DFT results

Calculations on Ba2MgSb2 (space group Ibam) with r2SCAN+rVV10 yield a formation energy from the elements of -1.16 eV per atom.
Calculations on BaRuO4 (space group Cc) with r2SCAN yield a maximum on-site magnetic moment of 0.77 μ_B, a net magnetization of 0.00 T and an energy advantage of parallel spin alignment over the best alternative arrangement of -19 meV per magnetic atom.